DFT results

PBEsol on HSE06 geometries predicts that the Sr_Hf–W_Hf center in HfZrO4 (hafnium zirconate) in Pc, monoclinic (polar orthorhombic phase, Hf and Zr in alternate (001) planes, charge -2, spin 1, about C1 symmetry, nucleus: Sr with 8 O at 2.26 to 3.02 Å, part of the defect, 3.71 Å from the atom with the most spin) (remark: the isotropic part lacks core polarization) has an isotropic HFC of ⁸⁷Sr of -0.25 MHz and an axial hyperfine constant b(⁸⁷Sr) (with A∥ = a + 2b) of -0.16 MHz.

HSE06 gives the Sr_Hf–V_O center in m-hafnium dioxide (charge +1, spin 1/2, on the O site with 3 Hf at a mean 2.08 Å, about C1 symmetry, nucleus: Sr with 7 O at 2.29 to 3.08 Å, part of the defect, 2.34 Å from the atom with the most spin) (remark: this charge is never the stable one; the isotropic part lacks core polarization) an isotropic HFC of ⁸⁷Sr of -8.91 MHz and an axial hyperfine constant b(⁸⁷Sr) (with A∥ = a + 2b) of -4.10 MHz.

DD-PBE0 on HSE06 geometries gives the Sr_Al defect in 2H-aluminium nitride (charge 0, spin 1/2, about Cs symmetry, nucleus: Sr with 5 N at 2.28 to 2.95 Å, part of the defect, 2.28 Å from the atom with the most spin) (remark: the isotropic part lacks core polarization) an isotropic HFC of ⁸⁷Sr of -8.09 MHz and an axial hyperfine constant b(⁸⁷Sr) (with A∥ = a + 2b) of -15.5 MHz.